First-principles data

When the reaction O-SiMe3* + ZrCl4 → O-ZrCl3* + SiMe3Cl (inhibitor's displacement; following O-H* + SiMe3(NMe2) → O-SiMe3* + HNMe2; the grafted Si is bonded to one O of the surface) on OH-terminated α-cristobalite SiO2(101), 4.9 single SiOH/nm² (cell cross-section 1.63 nm² parallel to the surface) is calculated with ωB97M-V//r2SCAN+rVV10 (remark: not checked against measurements; a higher saddle may lie on the way), the forward reaction barrier from the adsorbed state is 1.74 eV, the saddle-point energy relative to the separated reactants is 0.55 eV, the reverse activation barrier measured from the adsorbed final state is 1.46 eV and the ΔE‡_overall, largest rise from any state to a subsequent one, desorption step included is 1.74 eV.